Formula & System & Method & Remark & Result \\
\hline
*MoO$_2$Cl$_2$ → *MoOCl$_2$ + *O on Mo(321) predosed with oxygen to 10.8 atoms nm⁻² & periodic surface cell of 1.11 square nanometres & optB88-vdW//rev-vdW-DF2 & the same calculation in rev-vdW-DF2 missed its lab check on clean surfaces' barriers; the layer rearranges into a higher form than its reference, and a lower one may exist; an adsorbed state may be short-lived; the barrier may be far too high, as the path may not begin at the reactant's lowest pose; the saddle has no imaginary mode on a rigid slab; an earlier saddle may be higher & activation barrier from the adsorbed reactant 0.72 eV \\
elementary step SiHCl$_3$* → SiCl$_3$* + H* over the silicon-terminated (021) facet of C49-phase TiSi$_2$ (axis convention a < c < b) & - & RPBE//rev-vdW-DF2 & the reactant is unbound in this method, so this means little & activation barrier from the adsorbed reactant 0.51 eV \\
reaction Ir(acac)3* → Ir(acac)2* + acac* on Ir(111) precovered with 1.2 acac per nm² & 1.61 nm² cell, acac: acetylacetonate & rev-vdW-DF2 & this method missed its lab check on clean surfaces' barriers; the barrier may be far too high, as the path may not begin at the reactant's lowest pose; DFT didn't follow the whole path & activation barrier from the adsorbed reactant 1.32 eV \\
the reaction WCl3* → WCl2* + Cl* on Si-terminated tetragonal WSi2(112) & - & RPBE//rev-vdW-DF2 & the top lies below the separated reactants or products & activation barrier from the adsorbed reactant -0.03 eV \\
reaction Ru(EtCp)(dmpd)* → Ru(EtCp)* + dmpd* on Ru(10-15) precovered with 11.8 H per nm² & 1.69 nm² cell, dmpd: 2,4-dimethylpentadienyl & optB88-vdW//rev-vdW-DF2 & the same calculation in rev-vdW-DF2 missed its lab check on clean surfaces' barriers & activation barrier from the adsorbed reactant 0.45 eV; energy of the transition state relative to the gas-phase reactant -2.31 eV; energy of the transition state less that on the clean surface, both relative to the gas 1.28 eV \\
cyclo[CH$_2$CHCHCHCHCHCHCH]* to cyclo[CCHCH$_2$CHCHCHCHCH]* + H* over Al-terminated θ-CuAl$_2$(001) & - & r2SCAN+rVV10//rev-vdW-DF2 & the same calculation in rev-vdW-DF2 missed its lab check; the surface itself rearranges & activation barrier from the adsorbed reactant 1.63 eV \\
the reaction RuO* → Ru* + O* on Ru/Si-terminated CsCl-type RuSi(110) & - & RPBE//rev-vdW-DF2 & - & activation barrier from the adsorbed reactant 0.95 eV \\
the reaction CH3OH* → CH2OH* + H* on Co/Si-terminated CoSi(100) & - & optB88-vdW//rev-vdW-DF2 & the same calculation in rev-vdW-DF2 missed its lab check & activation barrier from the adsorbed reactant 1.04 eV; energy of the transition state relative to the gas-phase reactant 0.18 eV \\
reaction Ni(CH3CH(CH3)NC(CH2)NCH(CH3)CH3)(iPr-amd)* → Ni(iPr-amd)* + CH3CH(CH3)NC(CH2)NCH(CH3)CH3* on Ni/Si-terminated NiSi(111) & iPr-amd: N,N'-diisopropylacetamidinate & optB88-vdW//rev-vdW-DF2 & the same calculation in rev-vdW-DF2 missed its lab check; the barrier may be far too high, as the path may not begin at the reactant's lowest pose & activation barrier from the adsorbed reactant 0.63 eV \\
the reaction CH2OH* → CHOH* + H* on Al/Ni-terminated NiAl(110) & - & rev-vdW-DF2 & this method missed its lab check & activation barrier from the adsorbed reactant 0.77 eV \\
the reaction CO2* → CO* + O* on Rh(111) precovered with 9.9 O per nm² & 1.01 nm² cell & r2SCAN+rVV10//rev-vdW-DF2 & the same calculation in rev-vdW-DF2 missed its lab check on clean surfaces' barriers; the layer rearranges into a higher form than its reference, and a lower one may exist; the search may have missed a lower arrangement of the layer; the slab's lower magnetic state isn't used & activation barrier from the adsorbed reactant 2.29 eV; reverse activation barrier from the separately adsorbed products 1.13 eV; energy of the transition state relative to the gas-phase reactant 1.98 eV; energy of the transition state less that on the clean surface, both relative to the gas 1.84 eV \\
the reaction acac* → CH3C(O)CHC(CH2)O* + H* on Cu(111) & acac: acetylacetonate & RPBE//rev-vdW-DF2 & - & activation barrier from the adsorbed reactant 1.55 eV \\